| compound | space group | case | experiment | functional | remark | result |
|---|---|---|---|---|---|---|
| acetic acid adsorbed on TiN(111), with a full layer of O in the places of the next N, and H on one O in three | - | not dissociated, surface concentration 1.08E14 cm-2 | - | r2SCAN+rVV10 | an idealized termination | deformation energy of the surface 0.10 eV; E_def(adsorbate) 0.10 eV; adsorbate-surface interaction energy relative to the deformed fragments -1.17 eV; non-local van der Waals contribution to the adsorption energy -0.23 eV |
| amorphous InGaZnO4 (cooled at 270 K/ps) | - | Ga atom (bonded to 4 O and 1 H; to 5 O without the defect; 1.82 Å from the defect) at an O vacancy holding one H (charge +1; as H on metal; the missing O was bonded to 1 In, 1 Ga and 1 Zn; nearest metals Ga at 1.8 Å, Zn at 1.9 Å, In at 2.2 Å, Zn at 3.2 Å and Ga at 3.2 Å) | - | r²SCAN | not checked against measurements; a learned potential made the glass; without the cell's charged background, about 0.2 eV higher per unit of positive charge; with the core hole its sign may differ | Ga 1s binding energy shift in the initial-state approximation, relative to the Ga mean in the pristine film 0.41 eV; initial-state gallium 1s core-electron binding energy minus that of the same atom without the defect 0.60 eV |
| CuAl2 | I4/mcm | - | formation enthalpy = -40.2 kJ/mol, or -0.139 eV/atom (θ) | optB86b-vdW on r2SCAN geometries | - | formation energy from the elements -0.2 eV atom⁻¹ |
| gaseous Hthd | - | name: 2,2,6,6-tetramethyl-3,5-heptanedione (enol) | - | B2GP-PLYP-D3(BJ)//ωB97X-D3(BJ) | more diffuse functions might bind the anion more; the ion is at best metastable; a dipole-bound anion wouldn't show in this basis | AEA -0.06 eV |
| clean Cu(111) | - | S atom (in C2H5S; bonded to C, and to 2 Cu of the surface) of the adsorbed product of the step EtSH → SEt* + H* (EtSH dissociates at a bond to H), surface concentration Γ = 1.14 nm⁻² | - | r2SCAN on r2SCAN+rVV10 geometries | the product may have lower forms | ground-state partial charge on S from Bader analysis -0.40 e; Bader charge on S in the core-hole state, including the charge of the hole -0.32 e; adsorbate Bader electron gain in the core-hole state (overstates charge transfer) 0.70 |
| H-doped SnO2 (P42/mnm, 2.08% of O sites substituted, 1.1×10²¹ cm⁻³) | - | periodically doped with neutral impurities, r2SCAN cell parameters from before doping, excluding SOC | - | HSE06 on r2SCAN geometries | this method missed its lab check | rigid-band blue shift of the absorption edge of the undoped host at the same electron density 1.510 eV; electron effective mass from the plasma frequency (undoped host, rigid bands, same n) 0.386 m0; unscreened intraband plasma energy ħω_p of the dopant-free host with the Fermi level rigidly shifted to the same electron density 2.03 eV |
| gas-phase ion-pair formation e⁻ + MoCp(CO)2(NO) → Mo(CO)2(NO)⁺ + Cp⁻ + e⁻ | - | - | - | ωB97M-V//ωB97X-D3(BJ) | not checked against measurements | thermochemical onset at 0 K 9.89 eV |
| monoclinic HfO2 | - | substitutional N impurity at the O site, on O bonded to 3 Hf at 2.08 Å on average, magnetization 1 μB per cell at charge +2 and 0 μB per cell at charge +1, not the lowest-energy form at charge +1 | - | r²SCAN | it has rearranged away from the named sites; one charge is never the lowest (negative U); this method missed its lab check | (+2/+1) double donor level above the valence band 1.27 eV; (+2/+1) double donor level below the conduction band 3.31 eV |
| near-interface V_O in a HfO2/SiO2/Si(001) heterostructure | - | in a-HfO2, 4.5 Å from interface 2, the first SiO2–HfO2 interface, 3-fold Hf-coordinated site | - | HSE | one site in one model; a metastable level; the glass itself may hold the carrier; a nearby site is lower; a lower state of another sort isn't counted; not converged with the cell's size; this method missed its lab check; includes rebonding | total mass-weighted displacement, +1/0 18.6 amu^½ Å |
| clean W(110) | - | HfCl4 adsorbed on a full inhibitor layer of pyrrole (bound by pyrrole → C4H4N* + ½ H2; 4.7 per nm²), A = 1.48 nm² per cell | - | rev-vdW-DF2//r2SCAN+rVV10 | not checked against measurements | adsorption energy of the intact molecule, negative when bound -0.55 eV |
| Si-face 4H-SiC(0001) with 1 ML of H in on-top sites | - | O atom (in H3O4Ru; bonded to Ru) of reacted RuO4 (split into ORu (on C and Si) and 3 × OH (with H from the slab, on Si)), surface concentration Γ = 1.02 nm⁻² | - | r2SCAN+rVV10 | other products may be lower | O–Ru bond length 1.74 Å; height above the topmost non-hydrogen atom of the adsorbate-free surface 3.0 Å |
| reactant complex of the gas-phase ligand exchange Cu(dmap)2 + BH3 → CuH(dmap) + BH2OCH(CH2N(CH3)2)(CH3) | - | doublet; dmap: 1-dimethylamino-2-propoxide | - | PW6B95-D3(BJ)//ωB97X-D3(BJ) | not checked against measurements | H_rel (298 K, separated reactants as zero) -158.7 kJ mol⁻¹ |
| reaction AlCpI* → Al(Cp)* + I* on Al-terminated Al3Ta(110) | - | - | - | harmonic transition-state theory on rev-vdW-DF2 | this method missed its lab check on barriers | decadic logarithm of the forward rate coefficient in s⁻¹ at 200 °C 9.9; decadic logarithm of the forward rate coefficient in s⁻¹ at 300 °C 10.5; decadic logarithm of the forward rate coefficient in s⁻¹ at 400 °C 10.8; log10 of the reverse reaction rate per site in s⁻¹ at unit coverages and 300 °C 12.0 |
| β-Si3N4 | P63/m | Sb on N's site, charge +2, on the N site with 3 Si at 1.73 Å, atom: N with 3 Si at 1.86 Å and 1 Sb at 2.33 Å, 2.3 Å from the defect | - | PBEsol ΔSCF on r2SCAN geometries | such values missed their lab check | N 1s BE shift referenced to the same crystallographic site in the pristine host 2.19 eV; N 1s XPS chemical shift vs. the mean of all nitrogen sites in the defect-free crystal 1.91 eV |
| ZB AlN containing 2.08% boron (cation basis) | - | relaxed lattice parameters and positions (zero stress), one Al47BN48 SQS, no configurational averaging | - | r2SCAN+rVV10 | - | cell volume per cation 20.59 Å3 |
| Mn solute at the (10-12)[1-210] symmetrical tilt grain boundary in hcp Ru | - | lowest-energy site, one solute atom per 0.69 nm² | - | r²SCAN | - | solute-to-nearest-Ru distance for the Mn solute 2.51 Å; q_Bader of the Mn solute 0.64 e; Hirshfeld spin moment of the Mn solute 2.80 μB; Voronoi volume of the Mn solute 12.7 Å3 |
| amorphous SiO2 with 4.1 OH per nm² | - | etch step (*O)3Si(OH) + H2O(g) + NH3(g) → (*O)2Si(OH)2 + *OH + NH3(g) (H2O breaking the Si-O back bond, with NH3 as the proton's relay), at the Si that starts bonded to O at 1.59, O at 1.62, O at 1.64 and O at 1.65 Å, whose 1.62 Å bond breaks, 1.45 nm² cell | - | HSE06-D3(BJ)//r2SCAN+rVV10 with a ωB97M-V cluster correction | r2SCAN+rVV10 missed its lab check on barriers; one patch of a glass that a learned potential made; one site of one small amorphous model; the saddle covers only part of the step; the surface is metastable, as it has a lower form | activation energy from the adsorbed state 1.12 eV; ETS (relative to separated reactants) -0.38 eV; reverse activation barrier with respect to the adsorbed final state 0.17 eV |
| beta-Ga2O3 | C2/m | interstitial C, net spin 0 μB at charge 0 and 1 μB at charge -1, in a metastable form at charge 0 | - | DD-r2SCAN | a lower electronic state was found; one vibration describes it poorly; such values missed their lab check | HR factor, q = 0, starting at the q = -1 geometry 35; effective phonon energy ħΩ in charge state 0, along the 0/-1 configuration coordinate 51 meV; effective phonon energy ħΩ in charge state -1, along the 0/-1 configuration coordinate 61 meV |
| bimolecular surface step on Al/Ni-terminated NiAl(110) that takes Ni(tmeda)Cl2* + Al(CH3)3* to Ni(tmeda)Cl* + Al(CH3)3Cl* | - | tmeda: tetramethylethylenediamine | - | harmonic transition-state theory on RPBE//rev-vdW-DF2 | close to its periodic image, so may depend on the cell's size; the path may rise further; only an estimate, as no saddle converged; further bonds break past the saddle | log10 of the forward rate constant in s⁻¹ at 200 °C, per site at unit coverages 3.3; log10 of the forward rate constant in s⁻¹ at 300 °C, per site at unit coverages 4.7; log10 of the forward rate constant in s⁻¹ at 400 °C, per site at unit coverages 5.8; log10 of the reverse reaction rate per site in s⁻¹ at unit coverages and 300 °C -0.8 |
| Cl occupying the oxygen site in amorphous 3:1:1 In-Ga-Zn oxide | - | replacing O that was bonded to In at 2.10, 2.18, 2.23 and 2.40 Å, Fermi energy at the conduction band edge, with respect to ½Cl2 and ½O2 | - | HSE06 (relaxed in HSE06) | a learned potential made the glass; not checked against measurements; one site in one model | defect formation energy, q = +1 1.16 eV |
| A-La2O3 | - | substitutional Mn impurity at the La site, overall spin moment 2 μB when the defect charge is +2, 3 μB when it is +1 | - | DD-r2SCAN | one charge is never the lowest (negative U); from an extrapolated curve; such barriers missed their lab check, and real ones can be far lower | classical electron capture barrier at charge +2 from the configuration coordinate diagram 1.24 eV |
| Ta | Im-3m | in shear on (110) along [001], other stresses relaxed | - | RPBE | past the first instability in r2SCAN | τ_true(γ = 17.5%) 9.94 GPa; τ_true(γ = 21%) 11.7 GPa; τ_true(γ = 24.5%) 13.3 GPa; τ_true(γ = 28%) 14.6 GPa; τ_true(γ = 31.5%) 14.8 GPa; τ_true(γ = 35%) 14.5 GPa |
| borophosphosilicate glass with three B and two P to 14 Si (modelled as Si28B6P4O75) | - | reaction B-O + HF → B-F + H-O of one molecule with one B-O bond, at one 1.36 Å bond picked as typical, with the attacked B bonded to 3 O, and the leaving O to 1 B and 1 Si at an angle of 124° to the bond | - | r2SCAN+rVV10 | this method missed its lab check on reaction energies; the glass is a bond-switching model; the attacked bond doesn't fully break | Gibbs energy of reaction ΔrG (25 °C, all partial pressures 1 bar) 0.18 eV; Gibbs energy of reaction ΔrG (400 °C, all partial pressures 1 bar) 0.73 eV; Gibbs energy of reaction ΔrG (900 °C, all partial pressures 1 bar) 1.43 eV |
| CuAu-I ordered InGaAs2 | P-4m2 | As on Ga's site, an ordered alloy, in its lowest form at each charge | - | r²SCAN | not checked against measurements | minimum principal component of the elastic dipole tensor, charge state +1, Fermi level at the valence band maximum (positive for expansion) 2.0 eV; intermediate principal double-force moment of the defect (elastic dipole, positive = expansive), charge +1, Fermi level at the top of the valence band 5.1 eV; highest principal component of the elastic dipole tensor, P_max (charge state +1, Fermi level at the valence band maximum, positive for expansion of the host) 5.1 eV |
| Si0.5Ge0.5(100), with OH on each dimer's Si and H on its Ge, on alternate sides of the row, after replacing 3.3 OH per nm² by Cl | - | 1.23 nm² cell | - | HSE06//r2SCAN+rVV10 | one random arrangement of the alloy; r2SCAN+rVV10 missed its lab check on level shifts | HOMO level of the slab's upper half relative to vacuum -5.93 eV; LUMO level of the upper half of the slab relative to vacuum -4.15 eV |
| the gas-phase reaction Al(CH3)I2 → AlI + CH3I | - | - | - | RPBE//PBE0-D3(BJ) | not checked against measurements | heat of reaction, ΔH, at 298 K 227.6 kJ mol⁻¹ |
| a-Ga-Zn-O (cation ratio Ga:Zn = 5:1) | - | Ga atom (bonded to 5 O; 2.57 Å from the defect) at interstitial H (charge +1; as a hydroxyl; nearest metals Zn at 2.4 Å, Ga at 2.6 Å, Ga at 2.6 Å, Zn at 2.8 Å and Zn at 2.8 Å) | - | HSE06 on r2SCAN geometries | such values missed their lab check; a learned potential made the glass | nuclear quadrupole coupling constant C_Q of ⁷¹Ga 8.7 MHz |
| 8-cation-layer free-standing (001) slab of C2/m θ-Al2O3 | - | 11.8 x 2.9 x 5.6 Å reference cell for hkl, uncovered surfaces | - | r2SCAN+rVV10 | not checked against measurements | layer-averaged cation Bader charge (cation layer 1 from the surface, mean of top and bottom) 2.49 e; layer-averaged cation Bader charge (cation layer 2 from the surface, mean of top and bottom) 2.50 e; layer-averaged cation Bader charge (cation layer 3 from the surface, mean of top and bottom) 2.50 e; layer-averaged cation Bader charge (cation layer 4 from the surface, mean of top and bottom) 2.50 e |
| second transition state in the aqueous cleavage of the W-O bond of WO2(OH)-OWO2OH (a cluster model of WO3) by H2O2 (keeping its O-O bond) | - | 3 further explicit waters, etchant at 1 mol/L, a path on which the metal first binds the new group; at this point: H transfer | - | ωB97M-V/SMD//B3LYP-D4 | - | W-O Wiberg bond order (bond to the leaving group) 0.22; IAO net charge q(W) of the central atom 2.05 e; leaving-oxygen IAO charge -0.82 e |
| the gas-phase ion-pair formation e⁻ + AlCl3(PH3) → AlCl3⁻ + PH3⁺ + e⁻ | - | - | - | PBE0-D3(BJ)//ωB97X-D3(BJ) | not checked against measurements | thermochemical onset at 0 K 9.14 eV |
| H-terminated Si(111) (one H per surface Si atom) | - | etch step (*Si)3SiH + F(g) → (*Si)3Si• + HF(g) (F• taking H), simulation cell of 1.15 nm² | - | r2SCAN+rVV10 | this method missed its lab check on barriers; a lower path may exist; no saddle was found; semilocal DFT tends to lower or remove radicals' barriers | E_act (measured from the beginning of the reaction pathway) 0.00 eV; overall energy barrier (largest increase from any state to a subsequent one, including desorption) 0.18 eV |
| reaction Ru(chd)(CO)3(g) + 3 [AlH(CH3)2]2(g) → RuAl6(s) + chd(g) + 3 CO(g) + 6 CH3(g) + 6 CH4(g) | - | chd: 1,3-cyclohexadiene | - | ωB97M(2) with measured sublimation enthalpies and rev-vdW-DF2's formation energy of the solid | the same calculation in ωB97M-V missed its lab check | heat of reaction at 298 K (ΔH) 9.11 eV |